* PtSbTe (P213, no. 198): optB86b-vdW formation energy from the elements -0.38 eV per atom
* pyrite-type SiP2 (Pa-3): r2SCAN formation energy from the elements -0.14 eV per atom
* Nb5B6 (Cmmm): r2SCAN formation energy from the elements -0.85 eV per atom
* scheelite-type SmAsO4: HSE06 formation energy from the elements -2.47 eV per atom
* NiAs-type ScTe (P63/mmc, no. 194): r2SCAN+rVV10 formation energy from the elements -1.35 eV per atom
* MgHg7Te8 (F-43m): r2SCAN+rVV10 formation energy from the elements -0.26 eV per atom
* Zn3InAlO6 (R3m, no. 160): r2SCAN formation energy from the elements -2.06 eV per atom
* KZn(SO4)F (C2/c, no. 15): r2SCAN formation energy from the elements -1.95 eV per atom
* Cs2Zn3F8 (Cmmm, no. 65): r2SCAN formation energy from the elements -2.69 eV per atom
* La2W2O9 (P-1): r2SCANh formation energy from the elements -3.03 eV per atom [measured: formation enthalpy = -3707 kJ/mol, or -2.955 eV/atom]
* LaOBr (P4/nmm, no. 129): r2SCAN formation energy from the elements -3.29 eV per atom
* Sc3Bi2Te (P63/mmc, no. 194): r2SCAN+rVV10 formation energy from the elements -1.03 eV per atom